Computed values

Within r²SCAN, the P42/mnm phase of SnO2 containing 1.7×10²¹ niobium atoms per cm³ in place of 6.25% of its tin atoms (periodic array of neutral dopants, at the undoped r2SCAN lattice, no spin-orbit coupling) (remark: not checked against measurements; dopant states pin the Fermi level, so the carrier count is an estimate) is found to have an ε_F − ε_c for rigid undoped-host bands at matched electron concentration of 0.658 eV and a rigid-band DOS at E_F of the host at the same n-type carrier concentration of 8.8e+20 per eV per cm³.

Within r²SCAN, antimony-doped SiGe (F-43m) with a dopant concentration of 8.7×10²⁰ atoms/cm³ (3.7% of the germanium replaced) (ordered alloy, periodic array of neutral dopants, at the undoped r2SCAN lattice, no spin-orbit coupling) (remark: not checked against measurements) is found to have a Fermi energy measured from the bottom of the conduction band in the dopant-free host with as many added electrons and a uniform neutralizing background of 0.260 eV.

Within LAK on r2SCAN geometries, phosphorus-doped SiGe (F-43m) with a dopant concentration of 2.2×10²⁰ atoms/cm³ (0.926% of the silicon replaced) (ordered alloy, periodic array of neutral dopants, at the undoped r2SCAN lattice, no spin-orbit coupling) (remark: not checked against measurements) is found to have an ε_F − ε_c for rigid undoped-host bands at matched electron concentration of 0.103 eV and a rigid-band DOS at E_F of the host at the same n-type carrier concentration of 3.3e+21 per eV per cm³.

the P42/mnm phase of SnO2 containing 1.7×10²¹ phosphorus atoms per cm³ in place of 6.25% of its tin atoms (periodic array of neutral dopants, at the undoped r2SCAN lattice, no spin-orbit coupling) was studied in r²SCAN (remark: not checked against measurements), where its Fermi energy measured from the bottom of the conduction band in the dopant-free host with as many added electrons and a uniform neutralizing background equals 1.587 eV.

P-doped 4H-SiC (P6₃mc, 1.3×10²¹ cm⁻³, 2.78% of C sites substituted) (periodic array of neutral dopants, site beside 4 Si (hexagonal), at the undoped r2SCAN lattice, site symmetry 3m, no spin-orbit coupling) was studied in LAK on r2SCAN geometries (remark: not checked against measurements; another form is close in energy, and other methods may prefer it), where its Fermi energy measured from the bottom of the conduction band equals 0.329 eV.

P6_3mc ZnO with a substitutional Ge_Zn concentration of 5.9×10²⁰ cm⁻³ (1.39% of Zn sites) (periodic array of neutral dopants, at the undoped r2SCAN lattice, no spin-orbit coupling) was studied in LAK on r2SCAN geometries (remark: not checked against measurements), where its ε_F − ε_c for rigid undoped-host bands at matched electron concentration equals 1.181 eV and its rigid-band DOS at E_F of the host at the same n-type carrier concentration equals 2e+21 per eV per cm³.

Within LAK on r2SCAN geometries, R3m-structured InGaZnO4 with 7.7×10²⁰ Sn atoms per cubic centimeter in place of 6.25% of its Ga atoms (crystal with Ga and Zn in separate layers, periodic array of neutral dopants, at the undoped r2SCAN lattice, no spin-orbit coupling) (remark: not checked against measurements) is found to have a Fermi energy measured from the bottom of the conduction band in the dopant-free host with as many added electrons and a uniform neutralizing background of 0.973 eV.

Within HSE06 on r2SCAN geometries, Si3Ge (P-4m2) with a substitutional Te concentration of 7.5×10²⁰/cm³ (6.25% of Ge lattice sites) (ordered alloy, periodic array of neutral dopants, at the undoped r2SCAN lattice, no spin-orbit coupling) (remark: not checked against measurements; the sampled k-points may miss some valleys) is found to have a Fermi energy measured from the bottom of the conduction band in the dopant-free host with as many added electrons and a uniform neutralizing background of 0.566 eV.

Within HSE06 on r2SCAN geometries, P6_3mc GaN with a substitutional Sn_Ga concentration of 9.2×10²⁰ cm⁻³ (2.08% of Ga sites) (periodic array of neutral dopants, at the undoped r2SCAN lattice, no spin-orbit coupling) (remark: not checked against measurements) is found to have a Fermi energy measured from the bottom of the conduction band of 1.109 eV.

Within r²SCAN, Cl-substituted β-Ga2O3 (C2/m, Cl on O sites, Cl/(Cl+O) = 5.56 at.%, 3.2×10²¹ cm⁻³) (periodic array of neutral dopants, site beside 3 Ga (1 of them tetrahedral), at the undoped r2SCAN lattice, no spin-orbit coupling) (remark: not checked against measurements) is found to have a Fermi energy measured from the bottom of the conduction band of 1.803 eV.

bismuth-doped SiGe (F-43m) with a dopant concentration of 7.3×10²⁰ atoms/cm³ (3.12% of the silicon replaced) (ordered alloy, periodic array of neutral dopants, at the undoped r2SCAN lattice, no spin-orbit coupling) was studied in LAK on r2SCAN geometries (remark: not checked against measurements), where its Fermi energy measured from the bottom of the conduction band in the dopant-free host with as many added electrons and a uniform neutralizing background equals 0.226 eV.

Within LAK on r2SCAN geometries, GaAs (F-43m) with Si on 3.12% of the Ga sites (6.9×10²⁰ cm⁻³) (periodic array of neutral dopants, at the undoped r2SCAN lattice, no spin-orbit coupling) (remark: not checked against measurements; the sampled k-points may miss some valleys) is found to have a Fermi energy measured from the bottom of the conduction band of 0.583 eV.